trigonal ordered CdS0.25Te0.75 in P3m1, trigonal / r2SCAN / formation energy: -0.6 eV/atom